| formula | space group | system | functional | remark | result |
|---|---|---|---|---|---|
| CH3 adsorbed on Al-terminated θ-CuAl2(001) precovered with 1.1 iPr-amd per nm² | - | 1.83 nm² cell, iPr-amd: N,N'-diisopropylacetamidinate | RPBE//rev-vdW-DF2 | the same calculation in rev-vdW-DF2 missed its lab check on clean surfaces; the clean surface's cell may differ in width | shift in adsorption energy vs. the clean surface (positive if weaker) 0.00 eV |
| a-InGaZnO4 obtained at a quenching rate of 3 K ps⁻¹ | - | O atom (neighbours In at 2.03 Å (which has 5 O), In at 2.13 Å (5 O), In at 2.20 Å (6 O); 2.76 Å from the defect) at an O vacancy (charge +2; the missing O was bonded to 1 In and 1 Ga; nearest metals In at 2.3 Å, Zn at 2.9 Å, Ga at 3.1 Å, In at 3.2 Å and In at 3.3 Å) | r2SCAN with a full core hole | such values missed their lab check; a learned potential made the glass; includes a lasting rearrangement of the glass | change in oxygen K-edge X-ray absorption onset energy from that of the same atom without the defect -1.34 eV; O K-edge NEXAFS centroid shift referenced to the same atom without the defect -0.13 eV |
| HfB2 | P6/mmm | O migration by the interstitial mechanism, at the highest saddle for diffusion in three dimensions, O next to 2 B | DFT (r2SCAN) | rough, from a coarse k-mesh | defect relaxation volume 11.2 Å^3 |
| Si2H6 on Ni/Si-terminated NiSi(111) with 1.9 Me-amd nm⁻² preadsorbed | - | 1.54 nm² cell, Me-amd: N,N'-dimethylacetamidinate | RPBE//rev-vdW-DF2 | the same calculation in rev-vdW-DF2 missed its lab check on clean surfaces; an adsorbed state may be short-lived; the search may have missed a lower arrangement of the layer | E_ads (negative if bound) 0.74 eV |
| O diffusion away from the bulk at the Sc-terminated ScSi(010) surface | - | axes c < a < b, the most weakly bound atom of an adsorbed layer of 5.2 O atoms/nm² (3 per cell), with the others left on the surface, from its most stable site up to 2.15 Å deep to that on the surface | r2SCAN+rVV10 + harmonic transition-state theory on rescaled rev-vdW-DF2 geometries and vibrations | not checked against measurements | log₁₀ k (T = 200 °C, k in s⁻¹) 5.8; log₁₀ k (T = 300 °C, k in s⁻¹) 7.1; log₁₀ k (T = 400 °C, k in s⁻¹) 8.0 |
| rearranged form of amorphous HfO2 with F, then modified (O replaced by 2 F: 0.8 per nm²) | - | recoil ejection of HfF from the surface, kick along the outward normal to the group HfF as a whole, which has 2 Hf-O and 5 Hf-F bonds to the surface and whose Hf lies 1.77 Å below the highest atom, 1.19 nm² cell at 0 K | DFT (r2SCAN) | a learned potential made the glass | pre-recoil average Bader net charge of the oxygen atoms bonded to it -1.30 e |
| Si cluster model Si(SiH3)3-H undergoing Si-H oxidation by H2O2 in water | - | 6 extra explicit waters, c(etchant) = 1 mol/L, oxidation in one step | PBE0-D3(BJ)/SMD//B3LYP-D4 | this method missed its lab check | reactant-complex free energy at 25 °C, referenced to the free reactants 31.8 kJ/mol; Gibbs free energy of the transition state (Si–O and H–O formation, Si–H and O–O cleavage) relative to the separated reactants at 25 °C 131.4 kJ/mol; relative Gibbs energy of the post-reaction complex (25 °C, separated reactants as zero) -371.1 kJ/mol |
| product-side complex on the gas-phase silylation pathway from IrCl3 + SiHCl3 to Ir(SiCl3)Cl2 + HCl | - | triplet spin state | PW6B95-D3(BJ)//ωB97X-D3(BJ) | not checked against measurements; a run didn't converge; strong spin-orbit coupling is left out | enthalpy relative to the separated reactants at 298 K -104.6 kJ/mol |
| amorphous indium gallium oxide with an atomic In:Ga ratio of 2:1 | - | Ga atom (neighbours O at 1.86, 1.90, 1.94, 2.07 and 2.08 Å; nearest metal Ga at 3.15 Å), quenched sample no. 4, free of defects | HSE06 ΔSCF on r2SCAN geometries | not checked against measurements; a learned potential made the glass | Ga 2p core-level shift (CLS) from the mean Ga binding energy in the pristine film 0.44 eV |
| O vacancy near the interface of SiO2-on-Si(001) (structure model 3) | - | distance from interface 1 into the amorphous SiO2: 5.6 Å | HISS | one site in one model; includes a wider rearrangement of the stack; the same calculation in HSE06 missed its lab check | ε(+2/0) − E_VBM, Si 0.02 eV |
| MoCl5* → MoCl4* + Cl* on Mo(321) already carrying 7.2 × 10¹⁴ CH3/cm² | - | slab cell with a surface area of 1.11 nm² | rev-vdW-DF2 | this method missed its lab check on clean surfaces' barriers; the layer rearranges into a higher form than its reference, and a lower one may exist; the search may have missed a lower arrangement of the layer; the clean surface's value is doubtful | change in apparent activation energy relative to the clean surface, both measured from the gas phase 4.50 eV |
| Q³ α-cristobalite SiO2(101) surface (4.9 SiOH nm⁻²) | - | band of the Si-O stretch of OH bonded to Si (mixed with the bend of OH bonded to Si; motion of the slab's own bonds; the higher in wavenumber of 2 such; 2 modes per cell) at the reacting site after the step O-H* + SiMe3(OMe) → O-SiMe2(OMe)* + CH4, 1.6 nm² per periodic cell | rev-vdW-DF2 | such values missed their lab check in r2SCAN+rVV10; the product may have lower forms | harmonic vibrational frequency (intensity-weighted average) 959 cm^-1 |
| α-Al2O3 | R-3c | Ge–vacancy defect pair (Ge_Al–V_O), spin magnetic moments of 1 and 0 μB in charge states 0 and -1, respectively | hybrid DFT (HSE06) | such values missed their lab check | luminescence band width at 0 K for capture of a hole by the defect with charge -1 0.69 eV |
| breaking of the silicon–germanium bond of SiH(GeH3)(OH)-GeH3, a cluster mimicking SiGe, by the F⁻ anion with the NH4⁺ cation in water | - | associative reaction path, 1 M etchant as a preformed complex, 3 added explicit waters | B3LYP-D4/C-PCM | this method missed its lab check; ωB97M-V's barriers for Ge and SiGe are far above those from measured etch rates | ΔG at 25 °C from the lower to the upper of the two points defining the ωB97M-V barrier 66.9 kJ/mol |
| freestanding (111)-oriented ZrO2 thin film 6 cation layers thick, cut from the ferroelectric orthorhombic Pca2_1 phase | - | c as the polar axis, per 1×2 cell of area 92 Å²: 2 Y replacing Zr in the innermost layers, 1 O missing, negative surface decorated with 2 H⁺ and positive surface with as many OH⁻ | PBEsol on r2SCAN+rVV10 geometries | not checked against measurements; sensitive to the arrangement of H; its sign can depend on which middle layer the dopants took | doping-induced shift of the vacuum level at the positive polar face relative to that at the negative polar face -0.33 eV |
| adsorbed Ti monomer at a type-B step (triangular microfacet) on Au(111) | - | - | transition-state theory on PBEsol with r2SCAN+rVV10's prefactor | the same calculation in r2SCAN+rVV10 missed its lab check on barriers; the adatom is metastable, as it's lower once it enters or rearranges the surface | per-path rate constant for adatom hopping on the terrace at 25 °C 2.6e+10 s⁻¹; per-path rate constant for adatom hopping on the terrace at 100 °C 6.8e+10 s⁻¹ |